PbHg2S3 (P3m1) was studied in HSE06, where its electron effective mass equals 0.20 m_0.
Within HSE06+D3, BiOF (R-3m) (+3% shear strain between [1-100] and [0001]) is found to have an electron effective mass of 0.53 m_0.
KLaIn2Cl6 (R3) was studied in r2SCAN (remark: doubtful), where its electron effective mass equals 6.73 m_0.
Rb2HCl (P4/mmm) was studied in HSE06, where its electron effective mass equals 0.57 m_0.
Cs2Te3 (Cmc2_1) was studied in AM05, where its electron effective mass equals 0.47 m_0.
NaNbS2 (P-6m2) (-2% biaxial strain parallel to (0001)) was studied in r2SCAN, where its electron effective mass equals 0.52 m_0.
Within r2SCAN, La2Sc3LuO9 (P3m1) is found to have an electron effective mass of 1.63 m_0.
SeO2 (P2_12_12_1) (applied [100]–[001] shear of +1.2%) was studied in MGGAC (remark: doubtful), where its electron effective mass equals 1.63 m_0.
Cu2CdSiTe4 (Ama2) (applied [100]–[010] shear of +6.75%) was studied in HSE06 (remark: doubtful), where its electron effective mass equals 0.29 m_0.
Within r2SCAN, RuP4 (C222_1) (lattice fixed to that of FeP4) is found to have an electron effective mass of 0.33 m_0.
Within LDA, AgBC4N4 (P-43m) (+1.6% axial strain in the [001] direction) is found to have an electron effective mass of 2.84 m_0.
hexagonal ZnIn2S4 (P-3m1) was studied in r2SCAN+D3(BJ), where its electron effective mass equals 0.23 m_0.
Within rVV10, Sr3Bi2S4Te2 (R-3m) is found to have an electron effective mass of 0.19 m_0.
C14H18Br2At2N2 (P-1) was studied in HSE06, where its electron effective mass equals 2.75 m_0.
Within HSE06+D3(BJ), C28H22O2S4 (P21/c) (at 1 GPa) (remark: doubtful: the cell isn't fully relaxed) is found to have an electron effective mass of 2.34 m_0.
Within vdW-DF-cx, TlAlF6 (R-3) is found to have an electron effective mass of 0.67 m_0.
Within PBEsol, Li2HgSnS2Te2 (P1) is found to have an electron effective mass of 0.22 m_0.
Within r2SCAN, CsKSe (P4/nmm) (lattice fixed to that of CsTlSe) is found to have an electron effective mass of 0.29 m_0.
Within r2SCAN, ordered K0.75Na0.25NbO3 (Im-3m) (-3.6% biaxial strain parallel to (111)) (remark: doubtful: the result may have an error that comes from the set-up or the analysis) is found to have an electron effective mass of 0.41 m_0.
HgAl4Sb4Te (R3m) was studied in SCAN+rVV10, where its electron effective mass equals 0.08 m_0.
Li2CuAsS4 (I-42m) was studied in r2SCAN, where its electron effective mass equals 0.44 m_0.
C14H12N2O4 (P-1) (at 6 GPa) was studied in PBEsol+D3(BJ) (remark: doubtful), where its electron effective mass equals 3.26 m_0.
Within PBEsol+D3, C2H6S2 (P212121) is found to have an electron effective mass of 1.47 m_0.
Within mTASK, LiVTe2 (P6_3/mmc) is found to have an electron effective mass of 0.93 m_0.
Within mBEEF, CaAl2Te4 (P-42m) is found to have an electron effective mass of 0.25 m_0.
Within r2SCAN, Sc2S3 (Fddd) (remark: doubtful) is found to have an electron effective mass of 0.48 m_0.
PbMgSSe (R3m) (ordered R3m structure with 25% unlike-atom pairs) was studied in r2SCAN, where its electron effective mass equals 0.60 m_0.
Li2AgF3 (P-3m1) was studied in EV93, where its electron effective mass equals 1.17 m_0.
C4H12F4O2Se2Pb2 (P-1) (at 4.5 GPa) was studied in rVV10 (remark: doubtful), where its electron effective mass equals 1.01 m_0.
Rb2SrF2I2 (I4/mmm) (lattice fixed to that of Rb2CaF2I2) was studied in r2SCAN, where its electron effective mass equals 0.36 m_0.
Within r2SCAN+D3(BJ), C13H6Se12 (P-1) is found to have an electron effective mass of 1.82 m_0.
Within PBEsol, BaCaMnO4 (I4mm) (+0.5% axial strain in the [001] direction) (remark: doubtful) is found to have an electron effective mass of 0.40 m_0.